DFT results

Task: estimate the PET-OMat-S (machine-learned potential) result for TiZr2N (space group P63/mmc, hexagonal).
Answer: lowest optical phonon at the zone centre (negative if imaginary) 44.96 cm⁻¹

Q: What does HSE06 give for an ordered Cd0.4Hg0.2Zn0.4S(0 1 0) slab (space group Cm, monoclinic) (4.0 Å slab)?
A: The mean distance to the nearest neighbour is 2.341 Å, the distance between the film's outermost nuclei is 2.817 Å and the shortest distance between two atoms is 2.255 Å.

Task: estimate the vdW-DF-C09 result for a neutral silver antisite on the lanthanum site (Ag_La) in AgLaSrSe3 (space group C2/m, monoclinic) (36-site supercell).
Answer: computed widest gap near the Fermi level 0.827 eV and computed gap between filled and empty levels 0.000 eV

Q: What does SCAN+rVV10 give for a (110) film of Cs2In2As2S (about 12 Å thick (on the ordered crystal's own axes), with K for the outermost Cs)?
A: The electron affinity is 2.6 eV.

Task: estimate the HSE06+D3(BJ) result for I substituting for S in HfTaSSe3 (space group P3m1) (1 in 4) (remark: doubtful: it includes the strain energy of another functional's geometry).
Answer: substitution energy 0.0 eV

Q: What does BEEF-vdW give for Pt5Rh6Ta (space group Cmmm, orthorhombic)?
A: The density of states within about 0.4 eV of the Fermi level is 1.161 states/eV per atom.

Task: estimate the PBEsol result for a zirconium-for-hafnium substitution (Zr_Hf) in AlCuRhHf (space group F-43m, cubic) (1 out of 8).
Answer: density of states within about 0.4 eV of the Fermi level 0.576 states/eV per atom

Task: estimate the HSE03 result for the (010) surface of Sn2Se3 (space group Pnma) (4.0 Å film).
Answer: ionization potential 6.1 eV

Task: estimate the r²SCAN result for a molybdenum-for-manganese substitution (Mo_Mn) in SnCoMnTi (space group F-43m, cubic) (1 out of 8).
Answer: substitution energy 0.8 eV

Task: estimate the r²SCAN result for the (010) surface of Zr2Ti3N5 (space group Immm) (4.4 Å film).
Answer: mean distance to the nearest neighbour 2.106 Å, distance between the film's outermost nuclei 2.716 Å and shortest distance between two atoms 2.061 Å

Q: What does r²SCAN give for P substituting for Ge (site 2 of 5) in Sn2Ge5 (space group P-1) (1 in 20) (remark: doubtful)?
A: The substitution energy is 0.5 eV.

Q: What does HSE06 give for a neutral missing oxygen atom (v_O) in TiLaO3 (space group R-3c, rhombohedral) (vs. pure elements, 30 atoms/cell) (remark: doubtful: it includes the strain energy of another functional's geometry)?
A: The formation energy is 5.5 eV.